At the DFT (r2SCAN) level, tetragonal CuNb [P4/mmm] shows a density ρ of 8.793 g/cm^3, an average nearest-neighbor distance ⟨d<sub>NN</sub>⟩ of 2.748 Å, a unit cell dimension a of 2.748 Å, a lattice constant c of 3.911 Å and a mean Cu-site bond distance (CN = 12) of 2.754 Å. At the GW (G₀W₀@HSE06) level, W3S2Se2Te2 [P3m1] (at 1 GPa) (remark: doubtful: the step to a band edge, which was taken from another method's bands, may not hold here) shows a calculated E<sub>g</sub>^dir of 2.144 eV.